DFT results

B4HfTa [P6/mmm] by PET-OMAD-S (machine-learned potential) => volume 9.3 Å³ per atom